{"compound": "near-interfacial H_i defect in an a-HfO2/a-In3GaZn2O8 stack", "system": "distance to interface 2 = 0.1 Å, in a-HfO2, CN(O) = 1 at q = +1, CN(Hf) = 1 and CN(In) = 1 at q = -1", "method": "HSE06", "remark": "one site in one model; one charge is only metastable; this method missed its lab check", "(+1/0) charge transition level above the VBM of amorphous In3GaZn2O8 [eV]": 5.37, "conduction band minimum of amorphous In3GaZn2O8 minus the (+1/0) charge transition level [eV]": -3.11, "(+1/0) charge transition level above the VBM of amorphous HfO2 [eV]": 5.34, "conduction band minimum of amorphous HfO2 minus the (+1/0) charge transition level [eV]": 0.22}
{"compound": "complex of one indium vacancy and 2 hydrogen atoms near the a-Al2O3/a-In3GaZn2O8 interface", "system": "2.3 angstroms inside the In3GaZn2O8 (amorphous) from interface 1", "method": "HSE06", "remark": "one site in one model; a metastable level; the glass itself may hold the carrier; this method missed its lab check", "(0/-1) charge transition level above the VBM of amorphous In3GaZn2O8 [eV]": 0.91}